DFT results

Task: estimate the PBEsol+DMFT result for FeBe3 (P4/mmm) (+1.6% uniaxial strain along [110]) (remark: not the ground state).
Answer: largest screened d-shell local moment in the paramagnetic phase 0.811 μ_B, instantaneous d-shell moment (maximum over sites) 1.685 μ_B and quasi-particle mass in units of the bare band mass 2.430

Task: estimate the PBEsol+DMFT result for tetragonal CaCoMnGe2 (I-4m2).
Answer: largest screened d-shell local moment in the paramagnetic phase 2.626 μ_B and instantaneous d-shell moment (maximum over sites) 3.036 μ_B

Task: estimate the PBEsol+DMFT result for 3R-molybdenum diselenide.
Answer: largest screened d-shell local moment in the paramagnetic phase 0.000 μ_B and instantaneous d-shell moment (maximum over sites) 1.750 μ_B

Task: estimate the PBEsol+DMFT result for rhombohedral Ba2SrRuSe6 (R-3).
Answer: largest screened d-shell local moment in the paramagnetic phase 1.783 μ_B and instantaneous d-shell moment (maximum over sites) 2.248 μ_B

Task: estimate the PBEsol+DMFT result for L12 NiAu3.
Answer: largest screened d-shell local moment in the paramagnetic phase 0.632 μ_B, instantaneous d-shell moment (maximum over sites) 1.008 μ_B and quasi-particle mass in units of the bare band mass 2.803

Task: estimate the PBEsol+DMFT result for rhombohedral NiAgAl2 (R3m).
Answer: largest screened d-shell local moment in the paramagnetic phase 0.108 μ_B, instantaneous d-shell moment (maximum over sites) 0.967 μ_B and quasi-particle mass in units of the bare band mass 1.294

Task: estimate the PBEsol+DMFT result for orthorhombic RuPtO4 (Cmmm) ((001) biaxial strain, ε∥ = +2.4%, ε⊥ = 0).
Answer: largest screened d-shell local moment in the paramagnetic phase 1.449 μ_B and instantaneous d-shell moment (maximum over sites) 1.948 μ_B

Q: What does PBEsol+DMFT give for Sc2TiS4 (Cmmm) (on the lattice of Sc2HfS4)?
A: The largest screened d-shell local moment in the paramagnetic phase is 0.706 μ_B, the instantaneous d-shell moment (maximum over sites) is 1.617 μ_B and the quasi-particle mass in units of the bare band mass is 1.612.